Simulation summary

## β-phase Si₃N₄ (0001) surface with areal densities of 6.0 NH₂/nm² and 6.0 NH/nm², band of the Si-N stretch of NH2 bonded to Si (mixed with the motion of the slab's own bonds; one mode per cell) at the reacting site before the step N-H* + SiH2I2 → N-SiH2I* + HI, in-plane cell area of 1.5 nm²
DFT (PBEsol) results
remark: not checked against measurements; rough, from few k-points
infrared intensity (per cell, summed over both in-plane directions): 160 km/mol

## gas-phase ZnH(OH) fragmentation yielding ZnH and OH
r2SCAN-D4//ωB97X-D3(BJ) results
remark: not checked against measurements
bond dissociation energy at 0 K: 4.24 eV

## t-Hf₀.₅Zr₀.₅O₂ (space group P42/nmc) with 12.5% P on the cation sublattice and 3.12% compensating cation vacancies per cation site, zero external stress, random alloy modelled by one Zr₁₄Hf₁₃P₄O₆₄ SQS
DFT (PBEsol) results
remark: not checked against measurements; the tetragonal cell is distorted, and is tetragonal only on average
mean optical permittivity: 4.95

## Zn-site-doped InGaZnO₄ (R3m, Al/(Al + Zn) = 6.25 at.%, N_Al = 7.7×10²⁰ cm⁻³), Ga/Zn layer-ordered crystal, periodic neutral dopants, pristine r2SCAN cell, no SOC
TASK on r2SCAN geometries results
remark: not checked against measurements
number of free electrons per dopant: 1

## a-InGaZnO (In:Ga:Zn = 2:1:3), O atom (bonded to 2 In and 2 Zn; 3.46 Å from the defect) at interstitial H (charge +1; as a hydroxyl; nearest metals Zn at 2.4 Å, Zn at 2.4 Å, In at 2.7 Å, In at 2.8 Å and In at 2.8 Å)
HSE06 on r2SCAN geometries results
remark: such values missed their lab check; a learned potential made the glass
quadrupole coupling C_Q of ¹⁷O: -1.45 MHz

## slab model of the tetragonal Hf₀.₅Zr₀.₅O₂ (001) surface (P42/nmc, free-standing, 6 cation layers), indexing cell 3.6 × 3.6 × 5.2 Å, alternate-plane Hf/Zr order, substitution per face: 1 NH for O per 26 Å²
r2SCAN+rVV10 results
remark: not checked against measurements
mean bond length in cation layer 1 (counted from the surface, mean of both faces): 2.074 Å
mean bond length in cation layer 2 (counted from the surface, mean of both faces): 2.121 Å
mean bond length in cation layer 3 (counted from the surface, mean of both faces): 2.135 Å

## SiH3(NMe2) adsorbed on W(110), with half a layer of O in threefold hollows (2×1), coverage 0.88 per nm², reacted: split into SiC2H8N (on O) and H (on W), 1 Si-H bond opened
r2SCAN+rVV10 results
remark: not checked against measurements; other products may be lower
reactive adsorption energy from the gas (negative if exothermic): -1.88 eV

## amorphous InGaZnO4, Zn atom (bonded to 4 O; 3.31 Å from the defect) at an O vacancy (charge 0; the missing O was bonded to 2 In, 1 Ga and 1 Zn; nearest metals In at 2.1 Å, Zn at 2.2 Å, In at 2.3 Å, Ga at 2.4 Å and Zn at 3.3 Å)
r2SCAN meta-GGA results
remark: not checked against measurements; a learned potential made the glass; with the core hole its sign may differ
initial-state Zn 1s binding-energy shift (relative to its element's mean in the defect-free film): 0.13 eV
initial-state Zn 1s binding-energy shift (relative to the same atom without the defect): 0.21 eV

## substitutional O on one Te site with an adjacent Te vacancy on the opposite side of free-standing monolayer 2H-MoTe₂
rev-vdW-DF2 results
most stable charge with Fermi level in mid gap: 0.00 e

## single N-for-O substitution in an amorphous oxide with cation composition In:Ga:Zn = 2:2:1, where the host O had one 1.89 Å bond to Ga and two bonds to In of 2.08 and 2.09 Å
HISS results
remark: a learned potential made the glass; not checked against measurements, and a related check on crystals missed; a single hole may be bound too weakly; one site in one model
transition level below conduction band (+1/0): 0.48 eV
transition level below conduction band (0/-1): 1.36 eV
transition level above valence band (+1/0): 3.03 eV
transition level above valence band (0/-1): 2.14 eV

## C11b MoSi2(110) / about 5 Å of melt-quenched TiN / C11b MoSi2(110) junction, 3-sample average of small cells, stacking order bottom to top, parallel close-packed rows
r2SCAN + Landauer transport results
remark: this method missed its lab check on sharp joins of pure metals; a learned potential made the glass; the film has reacted with the leads; sensitive to the cell, as the crystal has few channels
specific resistance: 19.8 fΩ m²

## the reaction acac* + O* → CH3C(O)CHC(CH2)O* + OH* on Cu(111), acac: acetylacetonate
rev-vdW-DF2 results
C-H distance in the transition state (breaking bond): 1.44 Å
H-O distance in the transition state (forming bond): 1.20 Å
magnitude of the transition state's imaginary frequency (rigid slab): 1132 cm-1
net Bader charge on the adsorbate in the transition state: -1.70 e
zero-point correction to the forward barrier: -0.13 eV

## Ta (Im-3m), free-standing 0.75 nm diameter [111] nanowire, 7 atoms per repeat, 300 K, current along the wire
r2SCAN meta-GGA results
remark: not checked against measurements; magnetic here, unlike the bulk, perhaps spuriously; functionals differ widely on its moments
ballistic conductance (Fermi level shifted by -0.2 eV): 4.85 G₀
ballistic conductance (Fermi level shifted by -0.1 eV): 5.92 G₀
ballistic conductance (Fermi level shifted by +0.1 eV): 5.30 G₀
ballistic conductance (Fermi level shifted by +0.2 eV): 6.34 G₀

## dehydrated a-SiO₂ (strained, exposed Si sites, 1.4 free OH nm⁻²), surface O atom (bonded to 2 Si, and to B of the adsorbate; 1.4 Å below the adsorbate-free surface's top heavy atom) beside intact adsorbed BF3, 0.69 nm⁻² coverage
PBEsol ΔSCF on r2SCAN+rVV10 geometries results
remark: its lab check passed, but had no case like this; one small patch, and a learned potential made the glass; the surface is metastable, as it has a lower form; at best metastable, as a reacted form is lower
core-level O 1s binding energy (from the vacuum level of the adsorbate-free surface, calibrated to one measured line): 538.16 eV
core-level O 1s binding-energy shift (relative to the substrate's own line): -0.01 eV

## amorphous phase of HfO₂, reaction Hf-O + CH3OH → Hf-OCH3 + H-O of one molecule with one Hf-O bond, at one representative 2.12 Å Hf–O bond, attacked Hf coordinated by 6 O, leaving O by 4 Hf at 89°, 102° and 137° to that bond
rev-vdW-DF2 on r2SCAN+rVV10 geometries results
remark: the same calculation in r2SCAN+rVV10 missed its lab check on reaction energies; a learned potential made the glass; other bonds change too; the search is unsure in glasses with a metal; the molecule falls apart with no barrier
reaction energy (from the free gas and the empty glass, negative if favourable): 3.73 eV

## formation of [SnCl₂(OH)₄]²⁻ from [SnCl(OH)₅]²⁻, Cl⁻ and H⁺ in aqueous solution with release of H₂O
PBE0-D3(BJ)/SMD//B3LYP-D4 with 12 explicit outer waters results
remark: not checked against measurements, and ωB97M-V/SMD's mean absolute error on binding constants is 1.8 log units
log10 of the equilibrium constant at 25 °C: 2.8